First-principles data

With HSE12, we obtain for TiNiAl4 (I212121) (remark: doubtful: it includes the strain energy of another functional's geometry) an energy relative to the F222 order of -67.76 meV/atom.